DFT results

[HSE06 ΔSCF on r2SCAN+rVV10 geometries] amorphous SiO2 with a surface OH density of 4.1 nm⁻², N atom (in C8H25N4Sn; bonded to 2 C and Sn; one of 2 alike) of reacted Sn(NMe2)4 (turned into C8H25N4Sn (with H from the slab, on O)), at a coverage of 0.69/nm² (remark: its lab check passed, but had no case like this; one small patch, and a learned potential made the glass; the surface is metastable, as it has a lower form; other products may be lower): N 1s binding energy (referenced to the vacuum level of the adsorbate-free surface, calibrated to one measured line) = 403.29 eV
[LAK on r2SCAN geometries] amorphous In-Ga-Zn oxide (In:Ga:Zn = 1:1:4), Ga atom (bonded to 4 O; 3.12 Å from the defect) at interstitial H (charge +1; as a hydroxyl; nearest metals Ga at 2.4 Å, Zn at 2.6 Å, In at 2.6 Å, Ga at 3.1 Å and Ga at 3.5 Å) (remark: such values missed their lab check; a learned potential made the glass): ⁷¹Ga C_Q = 13.8 MHz
[LAK with a full core hole on r2SCAN geometries] amorphous In-Ga oxide (In:Ga = 3:1), O atom (neighbours In at 2.17 Å (which has 4 O), In at 2.20 Å (6 O), In at 2.21 Å (5 O), In at 2.42 Å (5 O); 2.63 Å from the defect) at an O vacancy (charge 0; the missing O was bonded to 3 In; nearest metals In at 1.8 Å, In at 2.2 Å, In at 2.3 Å, In at 2.8 Å and Ga at 3.8 Å), 1 eV broadening, energy scale calibrated to ZnO's measured peak (remark: not checked against measurements; a learned potential made the glass): absolute height of the 1st of 5 peaks in the oxygen K-edge absorption spectrum = 0.91 Mb, σ_peak (O K-edge, 2nd of 5 peaks) = 0.69 Mb, O K-edge absorption cross section at the 3rd of 5 peaks = 0.65 Mb, cross section at the 4th of 5 maxima in the O K-edge XANES = 0.45 Mb, cross section at the 5th of 5 maxima in the O K-edge XANES = 0.35 Mb
[LAK with a full core hole on r2SCAN geometries] non-crystalline In–Ga–Zn oxide with [In]:[Ga]:[Zn] = 5:1:3, O atom (neighbours Ga at 1.83 Å (which has 4 O), Zn at 1.96 Å (4 O), In at 2.19 Å (6 O), In at 2.40 Å (6 O)), defect-free quenched configuration #1, spectral broadening 1 eV, measured ZnO peak used as the energy calibration standard (remark: not checked against measurements; a learned potential made the glass): absolute height of the 1st of 4 peaks in the oxygen K-edge absorption spectrum = 1.11 Mb, σ_peak (O K-edge, 2nd of 4 peaks) = 0.83 Mb, O K-edge absorption cross section at the 3rd of 4 peaks = 0.64 Mb, cross section at the 4th of 4 maxima in the O K-edge XANES = 0.39 Mb
[r2SCAN meta-GGA] a-InGaZnO4, Ga atom (bonded to 4 O; 3.98 Å from the defect) at an O vacancy holding one H (charge +1; as H on metal; the missing O was bonded to 2 In and 1 Ga; nearest metals Ga at 1.9 Å, In at 2.1 Å, In at 2.7 Å, In at 3.5 Å and In at 3.6 Å) (remark: such values missed their lab check; a learned potential made the glass): ⁷¹Ga C_Q = -11.7 MHz, EFG asymmetry parameter η = 0.65
[r2SCAN meta-GGA] Mo [Im-3m, No. 229], under [210] uniaxial tensile stress: d_min(Mo–Mo) at peak stress (neighbor pairs of the unstrained lattice) = 2.65 Å, longest Mo–Mo bond length at peak stress (bonds as defined in the unstrained crystal) = 3.45 Å
[harmonic transition-state theory on r2SCAN+rVV10//rev-vdW-DF2] surface reaction CH3C(O)2CHC(CH3)O(ads) → acac(ads) + O(ads) on Ni(111), acac: acetylacetonate (remark: the same calculation in rev-vdW-DF2 missed its lab check on barriers): log10 k_fwd (s⁻¹) at 200 °C = 11.7, log10 k_fwd (s⁻¹) at 300 °C = 11.9, log10 k_fwd (s⁻¹) at 400 °C = 12.1, log10 of the reverse rate coefficient in s⁻¹ per surface site at 300 °C, for unit coverages of the reacting species = 4.6
[ωB97M-V//r2SCAN+rVV10] GaMe3 adsorbed on hydroxylated monoclinic HfO2(001), with 7.6 bridging OH per nm², undissociated, 0.95 molecules/nm² (remark: not checked against measurements): ΔE_ads (negative means binding) = -1.20 eV
[r2SCAN+rVV10] GaN(0001) with 3.8 × 10¹⁴ HCl/cm² adsorbed on an initial termination of 75% Ga–OH and 25% Ga–H2O, surface area of 1.05 nm² per cell (remark: a rebuilt layer, which a real surface needn't reach; the polar slab has an unscreened field; the starting surface has a lower form): mean Bader charge before modification of surface N bonded to 1 H of the added atoms = -1.66 e, avg. Bader partial charge, surface N carrying 1 added H, after modification = -1.51 e, average backbond length to Ga before the modification for surface N bound to 1 of the added H (intact backbonds only) = 1.939 Å, mean N–Ga back-bond length after modification, intact back bonds of surface N bonded to 1 added H = 1.940 Å
[optB88-vdW//rev-vdW-DF2] Al(CH2CHCH2)(CH3)2 adsorbed on Al/Co-terminated CoAl(110) (remark: the same calculation in rev-vdW-DF2 missed its lab check; a bond is so stretched that an adsorbate may be little more than its pieces; some starts fell apart, so it may be short-lived): binding energy to the surface (negative if bound) = -2.57 eV, formation energy relative to Al(s), CH4(g) and H2(g) = 1.82 eV
[rev-vdW-DF2] Ag in place of one Pd atom 4.5 Å below the Pd(111) surface: h_Ag above the clean-surface top atomic plane = -4.50 Å, distance of Ag from the ideal lattice position = 0.01 Å, nearest Ag–Pd separation = 2.77 Å, q_Bader(Ag) = 0.12 e, maximal displacement magnitude among host atoms = 0.03 Å
[transition-state theory on rev-vdW-DF2//r2SCAN+rVV10 (no better than guessing on published processes)] bare Ru(0001) as against amorphous Al2O3 with 7.2 × 10¹⁴ OH/cm², initial uptake of isopropoxodimethylaluminium after the inhibitor acetic acid (100 Pa; a layer with a one-molecule gap in each cell wherever it stays), 10 Pa precursor partial pressure (remark: this method missed its lab check on sticking probabilities; first steps on ideal surfaces, not a film's selectivity; one patch of a glass that a learned potential made; the slab has a lower form; this approach missed its lab check on selectivity; uptake on Al2O3 may be too low; uptake on Ru(0001) may be too low): base-10 logarithm of the uptake rate on Ru(0001) relative to Al2O3 at 150 °C = 7.3, base-10 logarithm of the uptake rate on Ru(0001) relative to Al2O3 at 250 °C = 6.0